- Pb3Se2Cl2 (C2/m): r2SCAN shifted to the HSE06 gap + spin-orbit coupling refractive index at long wavelengths 3.05, electronic permittivity 9.29, refractive index at 589 nm 3.95, birefringence at long wavelengths 0.628, birefringence at 589 nm 1.329, onset of direct absorption at 1 per μm 1.33 eV
- thallium calcium tantalum oxide TlCa2TaO6 (R3): r2SCAN shifted to the HSE06 gap refractive index at long wavelengths 2.07, electronic permittivity 4.30, refractive index at 589 nm 2.14, birefringence at long wavelengths 0.058, birefringence at 589 nm 0.063, Abbe number 23